Computed values

At the PBEsol + dilute-defect thermodynamics with r2SCAN vibrations level, a native ruthenium interstitial (Ruᵢ) in Ru₂Al₃ in I4/mmm, No. 139 (interstitial void site, not a split interstitial, lowest-energy configuration found) (remark: not checked against measurements; uses lower magnetic states in which it wasn't relaxed) shows a log10 of the equilibrium defect site fraction (per lattice site) at 400 °C, on-stoichiometry of -42.7, a base-10 logarithm of the equilibrium number of defects per lattice site at 400 °C in off-stoichiometric material with 0.2 at.% excess aluminum of -49.6 and a base-10 logarithm of the equilibrium number of defects per lattice site at 400 °C in off-stoichiometric material with 0.2 at.% excess ruthenium of -35.9.
At the r2SCAN + dilute-defect thermodynamics with r2SCAN vibrations level, a vacant silicon site (Vac_Si) in TiSi₂ in Cmcm, No. 63 (lowest among the forms found for sites of Wyckoff multiplicity 4 and point symmetry m2m) (remark: this method missed its lab check on diffusion in compounds) shows a log10 of the equilibrium defect site fraction (per lattice site) at 400 °C, on-stoichiometry of -6.5, a base-10 logarithm of the equilibrium number of defects per lattice site at 400 °C in off-stoichiometric material with 0.2 at.% excess silicon of -8.7 and a base-10 logarithm of the equilibrium number of defects per lattice site at 400 °C in off-stoichiometric material with 0.2 at.% excess titanium of -2.3.
At the RPBE + dilute-defect thermodynamics with r2SCAN vibrations level, a silicon-on-molybdenum antisite defect (Si_Mo) in Mo₅Si₃ in I4/mcm, No. 140 (Wyckoff multiplicity 4, site symmetry -42m) (remark: not checked against measurements) shows a log10 of the equilibrium defect site fraction (per lattice site) at 400 °C, on-stoichiometry of -9.1, a base-10 logarithm of the equilibrium number of defects per lattice site at 400 °C in off-stoichiometric material with 0.2 at.% excess molybdenum of -14.4 and a base-10 logarithm of the equilibrium number of defects per lattice site at 400 °C in off-stoichiometric material with 0.2 at.% excess silicon of -2.7.
At the r2SCAN + dilute-defect thermodynamics with r2SCAN vibrations level, Al vacancy in Pt2Al3 in P-3m1 (site of multiplicity 1 and symmetry -3m.) (remark: this method missed its lab check on diffusion in compounds) shows a log10 of the equilibrium defect site fraction (per lattice site) at 400 °C, on-stoichiometry of -13.4, a base-10 logarithm of the equilibrium number of defects per lattice site at 400 °C in off-stoichiometric material with 0.2 at.% excess aluminum of -17.7 and a base-10 logarithm of the equilibrium number of defects per lattice site at 400 °C in off-stoichiometric material with 0.2 at.% excess platinum of -7.9.
According to PBEsol + dilute-defect thermodynamics with r2SCAN vibrations, a native silicon interstitial (Siᵢ) in ZrSi₂ in Cmcm, No. 63 (interstitial void site, not a split interstitial, lowest-energy configuration found) (remark: not checked against measurements) has a log10 of the equilibrium defect site fraction (per lattice site) at 400 °C, on-stoichiometry of -20.2, a base-10 logarithm of the equilibrium number of defects per lattice site at 400 °C in off-stoichiometric material with 0.2 at.% excess silicon of -17.0 and a base-10 logarithm of the equilibrium number of defects per lattice site at 400 °C in off-stoichiometric material with 0.2 at.% excess zirconium of -27.1.
According to PBEsol + dilute-defect thermodynamics with r2SCAN vibrations, a native aluminum interstitial (Alᵢ) in Ni₅Al₃ in Cmmm, No. 65 (Al-Ni mixed dumbbell on the Ni site, approximately along ⟨100⟩, a < b) (remark: not checked against measurements) has a log10 of the equilibrium defect site fraction (per lattice site) at 400 °C, on-stoichiometry of -30.1, a base-10 logarithm of the equilibrium number of defects per lattice site at 400 °C in off-stoichiometric material with 0.2 at.% excess aluminum of -29.3 and a base-10 logarithm of the equilibrium number of defects per lattice site at 400 °C in off-stoichiometric material with 0.2 at.% excess nickel of -30.9.
According to PBEsol + dilute-defect thermodynamics with r2SCAN vibrations, a vanadium-on-aluminum antisite defect in Al₃V in I4/mmm, No. 139 (TiAl3 prototype, Wyckoff site with 4 equivalent positions per conventional cell, site symmetry -4m2) (remark: not checked against measurements) has a log10 of the equilibrium defect site fraction (per lattice site) at 400 °C, on-stoichiometry of -10.8, a base-10 logarithm of the equilibrium number of defects per lattice site at 400 °C in off-stoichiometric material with 0.2 at.% excess aluminum of -19.3 and a base-10 logarithm of the equilibrium number of defects per lattice site at 400 °C in off-stoichiometric material with 0.2 at.% excess vanadium of -4.5.
According to PBEsol + dilute-defect thermodynamics with r2SCAN vibrations, Al vacancy in Al3Lu in Pm-3m (remark: the same calculation in r2SCAN missed its lab check on diffusion in compounds) has a log10 of the equilibrium defect site fraction (per lattice site) at 400 °C, on-stoichiometry of -10.0, a base-10 logarithm of the equilibrium number of defects per lattice site at 400 °C in off-stoichiometric material with 0.2 at.% excess aluminum of -12.2 and a base-10 logarithm of the equilibrium number of defects per lattice site at 400 °C in off-stoichiometric material with 0.2 at.% excess lutetium of -7.4.
At the PBEsol + dilute-defect thermodynamics with r2SCAN vibrations level, Al vacancy in Al3Y in P63/mmc (remark: the same calculation in r2SCAN missed its lab check on diffusion in compounds) shows a log10 of the equilibrium defect site fraction (per lattice site) at 400 °C, on-stoichiometry of -10.9, a base-10 logarithm of the equilibrium number of defects per lattice site at 400 °C in off-stoichiometric material with 0.2 at.% excess aluminum of -13.1 and a base-10 logarithm of the equilibrium number of defects per lattice site at 400 °C in off-stoichiometric material with 0.2 at.% excess yttrium of -7.6.
According to PBEsol + dilute-defect thermodynamics with r2SCAN vibrations, a native silicon interstitial (Siᵢ) in HfSi in Pnma, No. 62 (interstitial void site, not a split interstitial, lowest-energy configuration found) (remark: not checked against measurements) has a log10 of the equilibrium defect site fraction (per lattice site) at 400 °C, on-stoichiometry of -31.4, a base-10 logarithm of the equilibrium number of defects per lattice site at 400 °C in off-stoichiometric material with 0.2 at.% excess hafnium of -46.1 and a base-10 logarithm of the equilibrium number of defects per lattice site at 400 °C in off-stoichiometric material with 0.2 at.% excess silicon of -22.6.
At the RPBE + dilute-defect thermodynamics with r2SCAN vibrations level, a native aluminum interstitial (Alᵢ) in Al₂Sc in Fd3̄m, No. 227 (Al-Al split interstitial at an Al site, axis close to ⟨01-1⟩) (remark: not checked against measurements) shows a log10 of the equilibrium defect site fraction (per lattice site) at 400 °C, on-stoichiometry of -24.4, a base-10 logarithm of the equilibrium number of defects per lattice site at 400 °C in off-stoichiometric material with 0.2 at.% excess aluminum of -22.2 and a base-10 logarithm of the equilibrium number of defects per lattice site at 400 °C in off-stoichiometric material with 0.2 at.% excess scandium of -26.6.
At the PBEsol + dilute-defect thermodynamics with r2SCAN vibrations level, interstitial Al in Al3Sc in Pm-3m (in an open site, not as a dumbbell, lowest such form found) (remark: not checked against measurements) shows a log10 of the equilibrium defect site fraction (per lattice site) at 400 °C, on-stoichiometry of -20.8, a base-10 logarithm of the equilibrium number of defects per lattice site at 400 °C in off-stoichiometric material with 0.2 at.% excess aluminum of -18.5 and a base-10 logarithm of the equilibrium number of defects per lattice site at 400 °C in off-stoichiometric material with 0.2 at.% excess scandium of -22.9.
At the r2SCAN + dilute-defect thermodynamics with r2SCAN vibrations level, a native aluminum interstitial (Alᵢ) in RhAl in Pm3̄m, No. 221 (Al interstitial sharing a Rh site with the Rh atom, Al-Rh axis ≈ ⟨1-10⟩) (remark: not checked against measurements) shows a log10 of the equilibrium defect site fraction (per lattice site) at 400 °C, on-stoichiometry of -54.9, a base-10 logarithm of the equilibrium number of defects per lattice site at 400 °C in off-stoichiometric material with 0.2 at.% excess aluminum of -49.6 and a base-10 logarithm of the equilibrium number of defects per lattice site at 400 °C in off-stoichiometric material with 0.2 at.% excess rhodium of -60.2.
At the RPBE + dilute-defect thermodynamics with r2SCAN vibrations level, a tantalum-on-aluminum antisite defect (Ta_Al) in Al₃Ta in I4/mmm, No. 139 (Wyckoff site of multiplicity 2 (4/mmm) in the D022-ordered structure) (remark: not checked against measurements) shows a log10 of the equilibrium defect site fraction (per lattice site) at 400 °C, on-stoichiometry of -8.3, a base-10 logarithm of the equilibrium number of defects per lattice site at 400 °C in off-stoichiometric material with 0.2 at.% excess aluminum of -15.7 and a base-10 logarithm of the equilibrium number of defects per lattice site at 400 °C in off-stoichiometric material with 0.2 at.% excess tantalum of -2.7.
At the RPBE + dilute-defect thermodynamics with r2SCAN vibrations level, Al vacancy in AuAl2 in Fm-3m (remark: the same calculation in r2SCAN missed its lab check on diffusion in compounds) shows a log10 of the equilibrium defect site fraction (per lattice site) at 400 °C, on-stoichiometry of -8.5, a base-10 logarithm of the equilibrium number of defects per lattice site at 400 °C in off-stoichiometric material with 0.2 at.% excess aluminum of -10.3 and a base-10 logarithm of the equilibrium number of defects per lattice site at 400 °C in off-stoichiometric material with 0.2 at.% excess gold of -6.6.
At the r2SCAN + dilute-defect thermodynamics with r2SCAN vibrations level, a tantalum-on-silicon antisite defect (Ta_Si) in TaSi₂ in P6₂22, No. 180 (remark: not checked against measurements) shows a log10 of the equilibrium defect site fraction (per lattice site) at 400 °C, on-stoichiometry of -23.7, a base-10 logarithm of the equilibrium number of defects per lattice site at 400 °C in off-stoichiometric material with 0.2 at.% excess silicon of -42.2 and a base-10 logarithm of the equilibrium number of defects per lattice site at 400 °C in off-stoichiometric material with 0.2 at.% excess tantalum of -2.7.
According to PBEsol + dilute-defect thermodynamics with r2SCAN vibrations, a lattice vacancy (Vac_Mo) in Mo in Im3̄m, No. 229 (remark: the same calculation in r2SCAN missed its lab check on diffusion in compounds, but not in pure metals) has a log10 ceq (per lattice site) at 400 °C of -22.2.
According to PBEsol + dilute-defect thermodynamics with r2SCAN vibrations, a native hafnium interstitial (Hfᵢ) in Hf₂Si in I4/mcm, No. 140 (interstitial void site, not a split interstitial, lowest-energy configuration found) (remark: not checked against measurements) has a log10 of the equilibrium defect site fraction (per lattice site) at 400 °C, on-stoichiometry of -49.2, a base-10 logarithm of the equilibrium number of defects per lattice site at 400 °C in off-stoichiometric material with 0.2 at.% excess hafnium of -42.3 and a base-10 logarithm of the equilibrium number of defects per lattice site at 400 °C in off-stoichiometric material with 0.2 at.% excess silicon of -54.5.
According to PBEsol + dilute-defect thermodynamics with r2SCAN vibrations, a vacant aluminum site (Vac_Al) in PdAl in P2₁3, No. 198 (remark: the same calculation in r2SCAN missed its lab check on diffusion in compounds) has a log10 of the equilibrium defect site fraction (per lattice site) at 400 °C, on-stoichiometry of -14.0, a base-10 logarithm of the equilibrium number of defects per lattice site at 400 °C in off-stoichiometric material with 0.2 at.% excess aluminum of -18.2 and a base-10 logarithm of the equilibrium number of defects per lattice site at 400 °C in off-stoichiometric material with 0.2 at.% excess palladium of -9.9.
According to PBEsol + dilute-defect thermodynamics with r2SCAN vibrations, a nickel-on-silicon antisite defect (Ni_Si) in Ni₃Si in Pm3̄m, No. 221 (remark: not checked against measurements; uses lower magnetic states in which it wasn't relaxed) has a log10 of the equilibrium defect site fraction (per lattice site) at 400 °C, on-stoichiometry of -8.4, a base-10 logarithm of the equilibrium number of defects per lattice site at 400 °C in off-stoichiometric material with 0.2 at.% excess nickel of -2.7 and a base-10 logarithm of the equilibrium number of defects per lattice site at 400 °C in off-stoichiometric material with 0.2 at.% excess silicon of -14.1.
According to PBEsol + dilute-defect thermodynamics with r2SCAN vibrations, a native silicon interstitial (Siᵢ) in PdSi in Pnma, No. 62 (interstitial void site, not a split interstitial, lowest-energy configuration found) (remark: not checked against measurements) has a log10 of the equilibrium defect site fraction (per lattice site) at 400 °C, on-stoichiometry of -21.5, a base-10 logarithm of the equilibrium number of defects per lattice site at 400 °C in off-stoichiometric material with 0.2 at.% excess palladium of -25.9 and a base-10 logarithm of the equilibrium number of defects per lattice site at 400 °C in off-stoichiometric material with 0.2 at.% excess silicon of -17.4.
At the r2SCAN + dilute-defect thermodynamics with r2SCAN vibrations level, a vacant aluminum site (Vac_Al) in PtAl in P2₁3, No. 198 (remark: this method missed its lab check on diffusion in compounds) shows a log10 of the equilibrium defect site fraction (per lattice site) at 400 °C, on-stoichiometry of -12.1, a base-10 logarithm of the equilibrium number of defects per lattice site at 400 °C in off-stoichiometric material with 0.2 at.% excess aluminum of -18.8 and a base-10 logarithm of the equilibrium number of defects per lattice site at 400 °C in off-stoichiometric material with 0.2 at.% excess platinum of -7.8.
According to RPBE + dilute-defect thermodynamics with r2SCAN vibrations, Zr on Al's site in Al3Zr in I4/mmm (site of multiplicity 4 and symmetry 4mm, D023 structure) (remark: not checked against measurements) has a log10 of the equilibrium defect site fraction (per lattice site) at 400 °C, on-stoichiometry of -10.5, a base-10 logarithm of the equilibrium number of defects per lattice site at 400 °C in off-stoichiometric material with 0.2 at.% excess aluminum of -20.1 and a base-10 logarithm of the equilibrium number of defects per lattice site at 400 °C in off-stoichiometric material with 0.2 at.% excess zirconium of -2.7.
At the PBEsol + dilute-defect thermodynamics with r2SCAN vibrations level, a native calcium interstitial (Caᵢ) in Al₄Ca in I4/mmm, No. 139 (near-⟨001⟩ Ca-Ca split interstitial on the Ca site) (remark: not checked against measurements) shows a log10 of the equilibrium defect site fraction (per lattice site) at 400 °C, on-stoichiometry of -24.2, a base-10 logarithm of the equilibrium number of defects per lattice site at 400 °C in off-stoichiometric material with 0.2 at.% excess aluminum of -25.9 and a base-10 logarithm of the equilibrium number of defects per lattice site at 400 °C in off-stoichiometric material with 0.2 at.% excess calcium of -15.6.